Simulation summary

Formula & Space group & Case & Functional & E_ads(N) from BEEF-vdW [eV] \\
\hline
orthorhombic NbSi(100) & Cmcm & slab: large & BEEF-vdW, on RPBE's structures & -2.34 \\
tetragonal Al3Fe2(110) & I4/mmm & slab: large & BEEF-vdW, on RPBE's structures & -1.48 \\
cubic Al8Fe5(110) & I-43m & - & BEEF-vdW, on RPBE's structures & -1.20 \\
rhombohedral Al2CoFe4(10-17) & R-3m & slab: large & BEEF-vdW, on RPBE's structures & -0.95 \\